First-principles data

formula, space group, system, theory, remark, result
Ta2SnTe4, Imm2, -, MS2, doubtful: it includes the strain energy of another functional's geometry, ΔH_f -0.3 eV per atom
BiIrO4, "C2/c, no. 15", -, MACE-MPA-0 (machine-learned potential), -, lowest optical-branch frequency at the BZ center (negative for an imaginary mode) 55.40 cm^-1
SnSi3O8, C2, "+4.5% biaxial strain in the (001) plane, other dimensions held", PBEsol, "doubtful: the cells may differ in a second way, such as a distortion that only some of them made, so their differences needn't come from the stated change", lowest optical-branch frequency at the BZ center (negative for an imaginary mode) 36.71 cm^-1
LaNaK2F6, "I4/m, no. 87", -1.5% biaxial strain in the (001) plane, HSE06, -, computed minimum direct band gap 8.386 eV; directional harmonic mean hole mass ⟨1/m_h*⟩⁻¹ 3.712 m_0